According to DFT (r2SCAN), a Ga atom (with a share of the trapped electrons; neighbours O at 1.89, 1.91 and 1.95 Å; nearest metal Ga at 2.57 Å; 1.49 Å from the defect) at an O vacancy (charge 0; the missing O was bonded to 1 In and 2 Ga; nearest metals Ga at 1.5 Å, Ga at 1.7 Å, In at 2.4 Å, In at 3.2 Å and Ga at 3.6 Å) in amorphous phase of InGaZnO4 (3 K/ps quench) (remark: a learned potential made the glass) has a n_s(defect) − n_s(no defect) within the same atom's sphere of 0.09.